DFT results

crystal & symmetry & case & lab value & method & remark & result \\
\hline
Ba2Pt & R-3m & (11-20) surface, 11.3 Å film & - & WC & - & density of states within about 0.2 eV of the Fermi level 0.654 states/eV per atom \\
InGaAsSb & P2221 & (110) surface, 4.3 Å film & - & r²SCAN & - & ionization potential 5.23 eV \\
Pb$_{4}$S$_{3}$Se & Fmm2 & neutral S-on-Pb antisite defect (next to 5 S and 1 Se), 32-atom cell & - & PBEsol & doubtful: the moment doesn't fit the electron count, so bands are partly filled on this k-mesh & computed gap between filled and empty levels 0.000 eV \\
Sr$_{4}$Pd$_{2}$LiCuAs$_{4}$ & Imm2 & - & - & r²SCAN & - & density of states within about 0.4 eV of the Fermi level 0.368 states/eV per atom; energy of mixing from Sr2PdCuAs2 and Sr2PdLiAs2 in the P-6m2 structure 3.020 meV/atom \\
MgLaYAl(110) surface & F$\bar{4}$3m & 7.9 Å film & - & MACE-MPA-0 (machine-learned potential) & - & surface energy 0.84 J/m² \\
K$_{2}$N$_{2}$F & C2/m & - & - & PET-MAD-S 1.6 (machine-learned potential) & - & volume 18.2 Å³ per atom \\
Sc$_{2}$Pt$_{3}$CuSi$_{4}$ & P$\bar{4}$m2 & - & - & LDA & - & density of states within about 0.4 eV of the Fermi level 0.458 states/eV per atom \\
Y2RuF2 & I4/mmm & (100) surface, 12.2 Å film & - & PBEsol & - & surface energy 1.19 J/m² \\
Ca$_{5}$Ir$_{3}$O$_{12}$ & P$\bar{6}$2m & Ga atom occupying a Ca lattice site (6-fold site), 1 in 10 & - & BLYP & - & density of states within about 0.4 eV of the Fermi level 0.550 states/eV per atom \\
RhPt$_{4}$ & R$\bar{3}$m & Pd atom occupying a Pt lattice site (next to 12 Pt), 1 in 28 & - & PBEsol & - & density of states within about 0.4 eV of the Fermi level 1.532 states/eV per atom \\
Ba$_{4}$SnTe$_{3}$S$_{12}$ & Pm & - & - & PBEsol & - & density 4.585 g/cm³; mean distance to the nearest neighbour 2.609 Å; lattice constant a 6.767 Å; lattice constant b 6.877 Å; lattice constant c 11.17 Å; β of the conventional cell 90.02 ° \\
Hf$_{4}$MnRh$_{3}$(110) surface & P4/mmm & 6.8 Å film & - & HSE06 & - & computed band gap 0.00 eV \\
Mg9In2Al & P4/mmm & Cd substituting for Mg (site 1 of 4), 1 in 36 & - & PBEsol & - & density of states within about 0.4 eV of the Fermi level 0.395 states/eV per atom \\
Mg$_{6}$RhIn$_{2}$ & P31m & neutral In vacancy, 54-atom cell, from the pure elements & - & PET-MAD-S 1.6 (machine-learned potential) & - & formation energy 1.23 eV \\
Pb3Se2S & Cmcm & - & - & MACE-MPA-0 (machine-learned potential) & - & volume 29.5 Å³ per atom \\
HfTi$_{3}$C$_{2}$N$_{2}$ & R3m & - & - & MACE-MPA-0 (machine-learned potential) & - & lowest optical phonon at the zone centre (negative if imaginary) 117.1 cm⁻¹ \\
delafossite copper scandium oxide & R$\bar{3}$m & - & - & HSE06 & - & shear modulus (Hill average) 50.33 GPa; Young's modulus (Hill average) 135.5 GPa; elastic constant C11 227.7 GPa; elastic constant C12 70.65 GPa; elastic constant C13 97.01 GPa; elastic constant C33 385.0 GPa \\
V2OH2F2 & C2/c & - & - & r²SCAN & - & net magnetic moment 0.57 μB per atom \\
Hf$_{4}$ZrS$_{4}$Se$_{6}$ & Cm & - & - & HSE06+D3(BJ) & - & computed smallest direct gap 1.388 eV; hole mass (harmonic mean over directions) 0.291 m_e \\
Zn$_{2}$Mo$_{3}$O$_{8}$ & P6$_{3}$mc & Au atom occupying a Mo lattice site, 1 in 6 & - & PBEsol & doubtful: this method may have relaxed the cell to another structure than the given one & density of states within about 0.4 eV of the Fermi level 0.167 states/eV per atom \\
In$_{2}$AsSb & P4/nmm & - & - & HISS & - & density of states within about 0.4 eV of the Fermi level 0.304 states/eV per atom \\
CuInS2 & Pnma & (100) surface, 6.4 Å film & CuInS2 (chalcopyrite, I-42d): electron affinity = 4.04 eV & r²SCAN & - & electron affinity 4.38 eV \\
La$_{2}$ZrTiSi$_{2}$ & P$\bar{4}$m2 & - & - & r²SCAN & - & density of states within about 0.4 eV of the Fermi level 1.111 states/eV per atom; energy of mixing from LaZrSi and LaTiSi in the P4/nmm structure 6.151 meV/atom \\
TiGeO4 & I-4m2 & (100) surface, 7.4 Å film & - & LDA & - & computed band gap 2.98 eV \\
hafnium germanate(100) surface & P$\bar{4}$2$_{1}$m & 6.9 Å film & - & HSE06 & - & ionization potential 8.72 eV \\
barium hexafluorostannate(001) surface & Fm$\bar{3}$m & 13.6 Å film & - & PBEsol & - & electron affinity 3.53 eV \\
V$_{2}$CGe(11$\bar{2}$0) surface & R3m & 5.9 Å film & - & HSE06 & - & work function 3.95 eV \\
TaMo3Se6Te2 & P1 & neutral Mo vacancy (site 3 of 3), 24-atom cell & - & LDA & - & density of states within about 0.4 eV of the Fermi level 0.522 states/eV per atom \\
SrCuPtGe$_{2}$ & I$\bar{4}$m2 & Si atom occupying a Ge lattice site, 1 in 10 & - & HSE06 & - & density of states within about 0.4 eV of the Fermi level 0.367 states/eV per atom \\
VWO$_{5}$ & P1 & - & - & PBEsol+DMFT & - & largest lasting moment of a d shell in the paramagnet 0.931 μB; largest instantaneous moment of a d shell 1.614 μB \\
Ta4V3 & P6/mmm & neutral V vacancy, 28-atom cell & - & vdW-DF3-opt2 & - & density of states within about 0.4 eV of the Fermi level 1.097 states/eV per atom \\
Mg$_{4}$Pd$_{3}$ & R$\bar{3}$ & neutral Pd-on-Mg antisite defect (next to 7 Mg and 7 Pd), 28-atom cell, Mg-rich & - & HSE06 & doubtful: it includes the strain energy of another functional's geometry & formation energy 1.88 eV \\